First-principles data

Compound & Space group & Theory & Remark & Volumetric mass density [g/cm³] & measured \\
\hline
silica (SiO$_2$) & No. 12 & DFT (r2SCAN) & - & 1.76 & SiO2 (hexagonal quartz-like): density = 2.65 g/cm³ \\
BaCa$_2$IrO$_5$ & No. 71 & DFT (r2SCAN) & - & 6.50 & - \\
CaNiPt$_3$B & No. 65 & DFT (r2SCAN) & - & 12.5 & - \\
LiAgGaF$_5$ & No. 15 & DFT (r2SCAN) & - & 4.61 & - \\
magnesium alanate (MgAl$_2$H$_8$) & No. 164 & r²SCAN+rVV10 & - & 1.07 & density = 1.1 g/cm³ \\
UAuSn & No. 194 & DFT (r2SCAN) & - & 12.5 & - \\
bcc thorium & - & DFT (r2SCAN) & elastically unstable & 11.9 & density = 11.1 g/cm³ (β, bcc, high-temperature phase) \\
Sr$_2$SnSb$_4$ & No. 115 & r²SCAN+rVV10 & - & 5.72 & - \\
δ-zirconium dihydride & - & DFT (r2SCAN) & elastically unstable & 5.61 & ZrH2 (phase not stated): density = 5.6 g/cm³ (tetragonal) \\
barium superoxide (Ba(O$_2$)$_2$) & No. 15 & DFT (r2SCAN) & - & 4.63 & - \\
YNbO$_2$(SeO$_3$)$_2$ & No. 64 & DFT (r2SCAN) & - & 4.77 & - \\
ordered Ba$_{0.25}$Sr$_{0.75}$ & No. 10 & DFT (r2SCAN) & - & 2.81 & - \\